First-principles data

orthorhombic Mg2SnS3 in Immm was studied in SevenNet-l3i5 (machine-learned potential) (remark: without LO-TO splitting), where its ω_max(Γ) equals 252 cm^-1.
Within PBE, zinc rhodium oxide spinel is found to have a linear birefringence (e-ray index minus o-ray index) of 0.000.
Within PBEsol, CuPt-type In0.5Ga0.5P is found to have a unit-cell edge length a of 3.998 Å and a unit-cell parameter c of 19.68 Å.
orthorhombic ordered GaP0.5As0.5 in Pmn21 was studied in PBEsol, where its G_VRH equals 47.26 GPa, its aggregate Young's modulus Y (VRH) equals 117.6 GPa, its ν_VRH equals 0.245, its empirical Vickers hardness estimate equals 7.136 GPa, its polycrystalline longitudinal elastic wave velocity vl equals 5.409 km s⁻¹ and its speed of sound (shear waves, polycrystal) equals 3.145 km s⁻¹.